Simulation summary

In3AlAs3P (Pmm2, #25)
functional: DFT-PBEsol
volume: 26.0 A^3/atom

3R-gallium selenide, +3% shear strain between [11-20] and [1-100]
functional: DFT (LDA)
elastic strain energy: 2.555 meV per atom
shear stress: 1.151 GPa

Ir2ZnGa intermetallic (Fm-3m, #225)
functional: DFT-PBEsol
intrinsic resistivity at 300 K: 3.0 micro-ohm cm

indium telluride (In2Te) (R-3m, #166)
functional: DFT (r2SCAN)
remark: without LO-TO splitting
highest optical phonon frequency at Γ: 123 cm-1

lithium silver telluride (LiAgTe) (P-6m2, #187)
functional: DFT (r2SCAN)
E_f: -0.45 eV/atom

dhcp palladium, +1.6% uniaxial strain along [11-20]
functional: GFN1-xTB (tight binding)
elastic strain energy: -0.420 meV per atom
stress along the uniaxial loading direction (positive for tension): 0.335 GPa

HfTiGeSi3 (C2, #5)
functional: optB88-vdW
DOS within ~0.2 eV of EF: 0.345 states/eV per atom

AuCu2Ag intermetallic (Pmmm, #47)
functional: DFT (r2SCAN)
density: 12.40 g/cm3
mean distance to the closest neighbouring atom: 2.691 Å
lattice parameter along the a axis: 2.833 Å
b lattice parameter: 3.599 Å
lattice parameter c: 5.674 Å
mean distance between the silver site and the 12 closest atoms: 2.745 Å

LuInB2O6 (R-3, #148)
functional: DFT (r2SCAN)
wavenumber of the lowest-lying optical phonon at the Brillouin zone centre (negative if imaginary): 124.6 cm-1
mean high-frequency relative permittivity: 3.344
mean long-wavelength refractive index: 1.829
optical birefringence (extraordinary minus ordinary): -0.092

Al2PAs (P-4m2, #115), at 8 GPa
functional: hybrid DFT (HSE06)
theoretical smallest valence-to-conduction band gap at the same k-point: 2.007 eV

gold cobalt sulfide (AuCoS2) (P63/mmc, #194)
functional: hybrid DFT (HSE06)
remark: without LO-TO splitting
highest optical phonon frequency at Γ: 460 cm-1

MgCdSeS (Pmm2, #25), -2.25% biaxial strain in the (001) plane, other dimensions held
functional: HSE03
theoretical VBM–CBM gap: 1.44 eV